DFT results

* Ag2MgP2S6 (C2/c), positive charge carriers (holes): HSE06 with spin–orbit coupling thermoelectric power (TEP) at 300 K with doping of 1e+18 per cubic centimetre 591 μV K⁻¹, thermoelectric power (TEP) at 300 K with doping of 1e+19 per cubic centimetre 395 μV K⁻¹, thermoelectric power (TEP) at 300 K with doping of 1e+20 per cubic centimetre 214 μV K⁻¹, thermoelectric power (TEP) at 300 K with doping of 1e+21 per cubic centimetre 91 μV K⁻¹
* HfPtGe (Pnma), positive charge carriers (holes): HSE06 with spin–orbit coupling thermoelectric power (TEP) at 300 K with doping of 1e+18 per cubic centimetre -12 μV K⁻¹, thermoelectric power (TEP) at 300 K with doping of 1e+19 per cubic centimetre -10 μV K⁻¹, thermoelectric power (TEP) at 300 K with doping of 1e+20 per cubic centimetre 16 μV K⁻¹, thermoelectric power (TEP) at 300 K with doping of 1e+21 per cubic centimetre 42 μV K⁻¹
* LiNbO3-type MgTiO3 (R3c), n-type conduction: r²SCAN with spin–orbit coupling thermoelectric power (TEP) at 300 K with doping of 1e+18 per cubic centimetre -781 μV K⁻¹, thermoelectric power (TEP) at 300 K with doping of 1e+19 per cubic centimetre -583 μV K⁻¹, thermoelectric power (TEP) at 300 K with doping of 1e+20 per cubic centimetre -385 μV K⁻¹, thermoelectric power (TEP) at 300 K with doping of 1e+21 per cubic centimetre -193 μV K⁻¹
* Sr6Se5S (C2/m), n-type conduction: HSE06 with spin–orbit coupling thermoelectric power (TEP) at 300 K with doping of 1e+18 per cubic centimetre -488 μV K⁻¹, thermoelectric power (TEP) at 300 K with doping of 1e+19 per cubic centimetre -292 μV K⁻¹, thermoelectric power (TEP) at 300 K with doping of 1e+20 per cubic centimetre -118 μV K⁻¹, thermoelectric power (TEP) at 300 K with doping of 1e+21 per cubic centimetre -27 μV K⁻¹
* SrTa2O6 (P-31m), positive charge carriers (holes): HSE06 with spin–orbit coupling thermoelectric power (TEP) at 300 K with doping of 1e+18 per cubic centimetre 742 μV K⁻¹, thermoelectric power (TEP) at 300 K with doping of 1e+19 per cubic centimetre 544 μV K⁻¹, thermoelectric power (TEP) at 300 K with doping of 1e+20 per cubic centimetre 347 μV K⁻¹, thermoelectric power (TEP) at 300 K with doping of 1e+21 per cubic centimetre 155 μV K⁻¹
* Ca2TiO4 (Fddd), n-type conduction: HSE06 with spin–orbit coupling thermoelectric power (TEP) at 300 K with doping of 1e+18 per cubic centimetre -428 μV K⁻¹, thermoelectric power (TEP) at 300 K with doping of 1e+19 per cubic centimetre -236 μV K⁻¹, thermoelectric power (TEP) at 300 K with doping of 1e+20 per cubic centimetre -82 μV K⁻¹, thermoelectric power (TEP) at 300 K with doping of 1e+21 per cubic centimetre -21 μV K⁻¹
* ullmannite-type BiIrTe, n-type conduction: r²SCAN with spin–orbit coupling (remark: The undoped crystal's own electrons and holes change the coefficient by 10 μV/K or more up to 10¹⁸ per cm³ at 600 K and up to 10¹⁹ at 900 K, and the second set's often at heavier doping and lower temperature too. Those values hang on the gap, and on giving electrons and holes the same relaxation time. r2SCAN usually makes a gap too narrow. HSE06 gives these bands a gap of 0.86 eV) thermoelectric power (TEP) at 300 K with doping of 1e+18 per cubic centimetre -514 μV K⁻¹, thermoelectric power (TEP) at 300 K with doping of 1e+19 per cubic centimetre -323 μV K⁻¹, thermoelectric power (TEP) at 300 K with doping of 1e+20 per cubic centimetre -172 μV K⁻¹, thermoelectric power (TEP) at 300 K with doping of 1e+21 per cubic centimetre -75 μV K⁻¹
* Ca4Al6O13 (I-43m), electrons: HSE06 with spin–orbit coupling thermoelectric power (TEP) at 300 K with doping of 1e+18 per cubic centimetre -398 μV K⁻¹, thermoelectric power (TEP) at 300 K with doping of 1e+19 per cubic centimetre -208 μV K⁻¹, thermoelectric power (TEP) at 300 K with doping of 1e+20 per cubic centimetre -66 μV K⁻¹